one-shot HSE06 on r²SCAN+rVV10 orbitals and geometries gives a slab model of the orthorhombic Pca21 ZrO2 (101) surface (free-standing, 7 cation layers) (uncapped clean surfaces, c-axis polar) (remark: not checked against measurements; it may have no barrier to the lower form; only metastable; the k-mesh can miss a band edge) an electron affinity (polarization's positive face) of 1.31 eV.
r²SCAN+rVV10 gives an M-phase (P21/c) Hf0.5Zr0.5O2 (111) film with 5 layers of metal ions and vacuum on both sides (alternating Hf and Zr planes, 3 HCl adsorbed per 49 Å² cell on each surface) (remark: not checked against measurements; sensitive to the arrangement of H; the k-mesh can miss a band edge) an electron affinity (from the bulk band edge, mean of both faces) of 4.79 eV.